DFT results

formula	symmetry	method	energy of mixing from Ga4Al2AsSb5 and In4Al2AsSb5 in the C2 structure [meV/atom]
InGa3Al2AsSb5	P1	HSE06 hybrid DFT	8.647